Simulation summary

| Crystal | Space group | Case | Theory | Remark | Result |
|---|---|---|---|---|---|
| the reaction Ni(acac)2* → Ni(CH3C(O)CC(CH3)O)(acac)* + H* on Al/Ni-terminated NiAl(110) precovered with 12.2 Al per nm² | - | 1.64 nm² cell, acac: acetylacetonate | rev-vdW-DF2 | - | C-H bond length in the transition state (breaking bond) 1.89 Å; absolute value of the transition-state imaginary frequency, frozen slab 1064 1/cm; net Bader charge of the adsorbate at the transition state -5.37 e; ZPE difference between transition state and initial state -0.20 eV |
| monoclinic hafnium oxide | No. 14 | (H_i + F_O) complex, charge +1, spin 1/2, on the O site with 3 Hf at a mean 2.08 Å, about C1 symmetry, nucleus: H with 1 O at 0.98 Å and 1 Hf at 2.34 Å, part of the defect, 2.34 Å from the atom with the most spin | r²SCAN on HSE06 geometries | this charge is never the stable one | ¹H Fermi contact coupling 6.54 MHz; ¹H dipolar hyperfine coupling T (A∥ = a_iso + 2T) 1.92 MHz; Voronoi spin population of the atom 0.010 electrons |
| gas-phase DEA reaction GeClBr + e⁻ → GeBr⁻ + Cl | - | - | B2GP-PLYP-D3(BJ)//ωB97X-D3(BJ) | not checked against measurements | 0 K thermochemical threshold energy 2.67 eV |
| mono-H-terminated Si(100)-(2×1) (one H bonded to each dimer atom) | - | etch step (*Si)2(*SiH)SiH + MeOH(g) → (*Si)2(*SiH)Si(OCH3) + H2(g) (MeOH replacing H), surface unit cell of 1.18 nm² | r²SCAN+rVV10 | - | d(Si–O) of the new bond in the product 1.65 Å |
| the gas-phase dissociative ionization e⁻ + CFBr3 → CFBr2⁺ + Br + 2 e⁻ | - | - | ωB97M-V//ωB97X-D3(BJ) | - | 0 K thermochemical threshold energy 10.41 eV |
| amorphous Al2O3 surface with an OH density of 7.2 nm⁻² | - | reaction O-[C4H12NSi]* + MoCl5 → O-MoCl4* + [C4H12NSi]Cl at a full inhibitor layer of bis(dimethylamino)dimethylsilane (bound by SiMe2(NMe2)2 + H* → SiC4H12N* + C2H7N; 1.8 per nm²), less one molecule per cell,, A = 1.11 nm², P = 10 Pa | transition-state theory on r²SCAN+rVV10 | not checked against measurements; an unconfirmed saddle; one patch of a glass that a learned potential made; other bonds change too; the slab has a lower form; with estimated vibrations | log10(r_net / s⁻¹) per site at 250 °C, competing reactions neglected 3.9; log10(r_net / s⁻¹) per site at 400 °C, competing reactions neglected 4.1; log10(r_net / s⁻¹) per site at 550 °C, competing reactions neglected 3.8 |
| AlN(0001) with every outermost Al atom capped, 75% by NH2 and 25% by NH3 | - | reaction N-H* + HfCl4 → N-HfCl3* + HCl, 1.00 nm² surface unit cell | rev-vdW-DF2//r²SCAN+rVV10 | r2SCAN+rVV10 missed its lab check on barriers; the polar slab has an unscreened field | activation barrier from the adsorbed state 0.97 eV; apparent barrier (transition state vs. separated reactants) -0.37 eV |
| the gas-phase reaction [InCl2(OtBu)]2 → 2 InCl2(OtBu) | - | - | CCSD(T)//PBE0-D3(BJ) | not checked against measurements | dissociation enthalpy at 298 K 264.2 kJ/mol |
| ZnO (zinc oxide) | - | (Li_i + N_O) complex, charge 0, atom: Li with 2 O at 1.91 Å, 1 N at 1.93 Å and 6 Zn at 2.40 to 2.41 Å, part of the defect | PBEsol ΔSCF on r²SCAN geometries | such values missed their lab check, which had only other elements | Li 1s XPS chemical shift vs. Li on the Zn site (q = -1) 1.39 eV |
| 2H-MoS2 | P63/mmc | Ba on Mo's site | HSE06 | a charge may not be stable; the carriers may be the host's own; not converged with the cell's size | (2−/−) charge transition level above the VBM 1.20 eV; (2−/−) charge transition level below the CBM 0.25 eV |
| asymmetric 83° grain boundary (0 1 -3)/(-5 6 7) in D022 Al3Ti | - | - | r2SCAN | - | excess volume per unit interface area 0.26 Å; nearest-neighbour Al–Al spacing (minimum) 2.48 Å; d_min(Al-Ti) 2.50 Å; nearest-neighbour Ti–Ti spacing (minimum) 2.93 Å |
| tetragonal (P42/nmc) Hf0.5Zr0.5O2:Mg with Mg at a cation-site fraction of 9.38% and compensating V_O at an O-site fraction of 4.69% | - | zero stress, one Zr15Hf14Mg3O61 special quasirandom structure (SQS) | r²SCAN+rVV10 | - | effective coordination number of O 3.5; mean bond length around O 2.144 Å |
| the gas-phase dissociative ionization e⁻ + GaH(AsH3) → Ga(AsH3)⁺ + H + 2 e⁻ | - | - | B2GP-PLYP-D3(BJ)//ωB97X-D3(BJ) | not checked against measurements | 0 K thermochemical threshold energy 8.07 eV |
| amorphous phase of In-Ga-Zn-O with 3:1:1 cation stoichiometry | - | In atom (bonded to 6 O; 3.24 Å from the defect) at an O vacancy (charge 0; the missing O was bonded to 3 In; nearest metals In at 1.7 Å, In at 1.8 Å, In at 2.2 Å, In at 3.2 Å and Ga at 3.6 Å) | HSE06 on r²SCAN geometries | such values missed their lab check, which had only other elements; a learned potential made the glass | ¹¹⁵In quadrupolar coupling constant C_Q 218 MHz |
| amorphous SiO2 surface with an OH density of 4.1 nm⁻² | - | reaction Mo(CO)6 → Mo(CO)5* + CO at a full inhibitor layer of butanoic acid (bound by nPrCOOH + OH* → C4H7O2* + H2O; 3.4 per nm²), A = 1.45 nm², P = 10 Pa | transition-state theory on optB88-vdW//r²SCAN+rVV10 | not checked against measurements; one patch of a glass that a learned potential made; the slab has a lower form; with estimated vibrations | base-10 logarithm of the unimolecular rate constant from the adsorbed state in s⁻¹ at 250 °C -2.1 |
| monoclinic zirconia | No. 14 | point defect Na_i, lowest-energy structure on the migration pathway | HSE06 | a rival form or path lies close; not checked against measurements | trace of the relaxation volume tensor for q = +1, EF at the VBM 7.9 Å³; charge-state +1 relaxation volume, Fermi level pinned to the conduction band edge 7.3 Å³ |
| amorphous-phase Ga2O3 | - | O atom (neighbours Ga at 1.83 Å (which has 5 O), Ga at 1.83 Å (5 O), Ga at 1.95 Å (5 O)), quenched, defect-free, sample ID 1, 1 eV broadening applied, energy calibrant: measured ZnO peak | LAK with a full core hole on r²SCAN geometries | not checked against measurements; a learned potential made the glass | O K-edge absorption cross section at the 1st of 4 peaks 1.19 Mb; O K-edge absorption cross section at the 2nd of 4 peaks 0.71 Mb; O K-edge XANES peak cross-section (peak 3 of 4) 0.71 Mb; σ_abs at the 4th of 4 O K-edge maxima 0.51 Mb |
| clean (110) facet of W | - | isopropoxodimethylaluminium adsorbed on a full inhibitor layer of acetic acid (bound by AcOH → C2H3O2* + ½ H2; 7.4 per nm²), 1.48 nm² surface unit cell | r²SCAN+rVV10 | - | shortest distance from the molecule's Al to an inhibitor's O 1.90 Å; height of the precursor's Al relative to the undisturbed layer's topmost non-H atom 2.0 Å; net Bader charge of the adsorbed molecule 0.01 e |
| clean (10-10)-oriented GaN surface | - | C atom (in C2H5O; bonded to 3 H and C) of reacted EtOH (split into C2H5O (on Ga) and H (on N)), adsorbed at a surface density of 1.01 × 10¹⁴ per cm² | PBEsol ΔSCF on r²SCAN+rVV10 geometries | not checked against measurements; other products may be lower | core-level C 1s binding-energy shift (relative to C bonded to 3 H and C in gaseous EtOH) -1.35 eV |
| 4H-silicon carbide | No. 186 | point defect Cr_Si, 4H, Si(h) site, neutral charge state, 2 unpaired electrons, directionally averaged | r²SCAN + T-matrix and Boltzmann transport | this method missed its lab check; leaves out scattering by the defect's spin or reorientation | critical defect concentration for a 10% drop in κL at 300 K 7.8e+18 per cm³; critical defect concentration for a 50% drop in κL at 300 K 1.7e+20 per cm³ |
| adsorbed Ni(c-CCHCHCHCH)(CH2CHCH2) on Ni(111) | - | - | rev-vdW-DF2 | - | shortest Ni-Ni bond length at the adsorbate/surface interface 2.39 Å; nearest surface Ni distance from adsorbate C 1.97 Å; d_max(Ni-C) within the adsorbate 2.11 Å; maximum C-C bond length within the adsorbate 1.48 Å |
| gaseous CHBrI2⁻ | - | doublet, anion of: bromodiiodomethane | ωB97X-D3(BJ) | - | zero point energy (ZPE) 0.417 eV; lowest harmonic vibrational wavenumber 38 1/cm; highest normal-mode frequency (harmonic) 3195 1/cm |
| slab model of the monoclinic Hf0.5Zr0.5O2 (001) surface (P21/c, free-standing, 6 cation layers) | - | alternating Hf and Zr planes, 2 HF adsorbed per 27 Å² cell on each surface | r²SCAN+rVV10 | not checked against measurements | γ_surf (mean of both faces, relative to the crystal and free HF at 0 K) -0.68 J/m²; relative energy (references: bulk monoclinic P21/c and free HF, 0 K) -186.5 meV per cation; ΔE_bulk of the parent phase relative to the m-phase (P21/c) 0.4 meV per cation; binding energy per adsorbed HF relative to the pristine film (negative for favorable binding) -2.158 eV |
| bare Co(0001) | - | Al atom (in C4H10Al; bonded to 2 C, and to 3 Co of the surface) of reacted AlEt3 (split into C4H10Al (on Co) and C2H5 (on Co)), coverage 1.19 per nm² | PBEsol ΔSCF on r²SCAN+rVV10 geometries | its lab check passed, but had no case like this; its calibration, in a metal, may not carry over; other products may be lower | BE(Al 2p3/2) relative to the Fermi edge with single-line experimental calibration 72.19 eV |